Computed values

| Formula | Symmetry | System | Theory | Remark | Result |
|---|---|---|---|---|---|
| SrMg₂Rh₂ (100) | P4/mbm | 11.6 Å thick layer | rMGGAC | - | average DOS within approximately ±0.2 eV of the Fermi level 0.550 states/eV per atom |
| Sr₂Mg₆Zn₃ (101̄0) | P6̄2m | 7.4 Å thick layer | HSE12s | - | average DOS within approximately ±0.2 eV of the Fermi level 0.737 states/eV per atom |
| CuSn₂ (001) | Pnma | 17.6 Å thick layer | DFT (LDA) | - | average DOS within approximately ±0.2 eV of the Fermi level 0.392 states/eV per atom |
| Y₅PtTe₄ (110) | I4/mmm | 6.0 Å thick layer | BEEF-vdW | - | average DOS within approximately ±0.2 eV of the Fermi level 0.869 states/eV per atom |
| Hf₃RhCo₂Al₃ | - | (101̄0)-cut slab, ca. 12 Å thick, in the ordered crystal's own setting | DFT-r2SCAN | - | average DOS within approximately ±0.2 eV of the Fermi level 0.707 states/eV per atom |
| Pd₄Au₅ | - | (001)-cut slab, around 12 Å thick, {100} surface in the parent cubic setting, substitutional Zn on the outermost Au sites | DFT-HSE06 | - | average DOS within approximately ±0.2 eV of the Fermi level 0.267 states/eV per atom |
| LaAuAs | P3m1 | - | DFT-r2SCAN | - | average DOS within approximately ±0.2 eV of the Fermi level 0.609 states/eV per atom; average Fermi velocity 3.837 10⁵ m/s |
| TaWS4 | Pmmn | sheet, 2 layers | rVV10 | - | average DOS within approximately ±0.2 eV of the Fermi level 0.433 states/eV per atom |
| CaCu₄Zn₂ | - | (101)-cut slab, roughly 8 angstroms thick, using the ordered phase's crystallographic axes, outermost copper atoms replaced by manganese | DFT-PBEsol | - | average DOS within approximately ±0.2 eV of the Fermi level 0.630 states/eV per atom; spin polarization near the Fermi level -42.19 %; max. atomic spin moment m_s 3.656 Bohr magnetons |
| RuCuAl3 | I4mm | - | DFT-r2SCAN | - | average DOS within approximately ±0.2 eV of the Fermi level 0.232 states/eV per atom |
| Fe₂Ir | Cmcm | - | DFT-PBEsol | not the ground state; doubtful | average DOS within approximately ±0.2 eV of the Fermi level 1.165 states/eV per atom; max. atomic spin moment m_s 0.969 Bohr magnetons; spin polarization near the Fermi level 2.78 % |
| fcc Zr | - | - | DFT-r2SCAN | - | average DOS within approximately ±0.2 eV of the Fermi level 1.416 states/eV per atom; average Fermi velocity 4.963 10⁵ m/s |
| Sc₅PtAu₄ (110) | P4/mmm | 4.7 Å thick layer | r²SCAN+SOC | doubtful | average DOS within approximately ±0.2 eV of the Fermi level 0.838 states/eV per atom |
| Co2Pd3Ni | P3m1 | (11-20) surface, 7.9 Å film | DFT-PBEsol | - | average DOS within approximately ±0.2 eV of the Fermi level 1.413 states/eV per atom; spin polarization near the Fermi level -55.13 %; max. atomic spin moment m_s 2.006 Bohr magnetons |
| WMo₉ (110) | P4/mmm | 8.9 Å thick layer | DFT-r2SCAN | doubtful | average DOS within approximately ±0.2 eV of the Fermi level 0.857 states/eV per atom |
| MgCo₂B₂ | I4/mmm | - | DFT-HSE06 | - | average DOS within approximately ±0.2 eV of the Fermi level 0.128 states/eV per atom |
| Ca2Pd6As3 | P-62m | (10-10) surface, 18.9 Å film | rev-vdW-DF2 | - | average DOS within approximately ±0.2 eV of the Fermi level 0.348 states/eV per atom |
| Y₂HfGa₂ | - | (100)-cut slab, ca. 14 Å thick, in the ordered crystal's own setting | DFT-HSE06 | - | average DOS within approximately ±0.2 eV of the Fermi level 0.760 states/eV per atom |
| MgNi₂Al (110) | Fm3̄m | 4.1 Å thick layer | DFT-HSE06 | - | average DOS within approximately ±0.2 eV of the Fermi level 0.397 states/eV per atom |
| TiTe₄ (110) | P4/mcc | 18.2 Å thick layer | DFT-PBEsol | - | average DOS within approximately ±0.2 eV of the Fermi level 0.249 states/eV per atom |
| ScTa4Fe5 | P4/mmm | - | rev-vdW-DF2 | - | average DOS within approximately ±0.2 eV of the Fermi level 0.750 states/eV per atom; spin polarization near the Fermi level 67.05 %; max. atomic spin moment m_s 1.085 Bohr magnetons |
| cubic CaAuBi (110) | - | 19.4 Å thick layer | DFT-r2SCAN | - | average DOS within approximately ±0.2 eV of the Fermi level 0.135 states/eV per atom |
| Nb₂W₂Mo₃ (100) | C2/m | 14.9 Å thick layer | DFT-HSE06 | - | average DOS within approximately ±0.2 eV of the Fermi level 0.493 states/eV per atom |
| Mg₆Ir₂Rh | - | (0001)-cut slab, roughly 8 angstroms thick, using the ordered phase's crystallographic axes, outermost magnesium atoms replaced by mercury | HISS | - | average DOS within approximately ±0.2 eV of the Fermi level 0.369 states/eV per atom |